According to Meep, on r²SCAN with the gap of HSE06, Pt6HfO8 (Fm-3m) has a wire-grid extinction ratio at 248 nm of 30.7 dB and a wire-grid transmittance at 248 nm of 46 %. According to Meep, on r²SCAN with the gap of HSE06, LaAgSe2 (P21/c) has a wire-grid extinction ratio at 248 nm of 41.7 dB and a wire-grid transmittance at 248 nm of 43 %. According to Meep, on r²SCAN, AlCo2Ge (Fm-3m) has a wire-grid extinction ratio at 248 nm of 46.2 dB and a wire-grid transmittance at 248 nm of 38 %. At the Meep, on r²SCAN with the gap of HSE06 level, BiAuO2 (Pnma) shows a wire-grid extinction ratio at 248 nm of 36.5 dB and a wire-grid transmittance at 248 nm of 43 %. According to Meep, on r²SCAN, TiAlN2 (R-3m) has a wire-grid extinction ratio at 248 nm of 16.1 dB and a wire-grid transmittance at 248 nm of 57 %. According to Meep, on r²SCAN, AlRu2Si (Fm-3m) has a wire-grid extinction ratio at 248 nm of 25.8 dB and a wire-grid transmittance at 248 nm of 45 %.